Simulation summary

a C dangling bond (backed by three Si) near the interface of SiO2 on the polar faces of 4H-SiC (model 2), 0.8 Å into the 4H-SiC from interface 2, the C face, (000-1), of 4H-SiC against SiO2, total charge 0, reaction: C• + H2 → C-H + H by r2SCAN+rVV10 (remark: one path at one site in one model; the same calculation in HSE06 missed its lab check) → transition-state energy relative to the isolated neutral dangling bond and gas-phase H2 0.79 eV, FS energy referenced to the separated reactants, neutral dangling bond and gas-phase H2 0.66 eV, ΔE(∞), reactants and products each at infinite separation 0.25 eV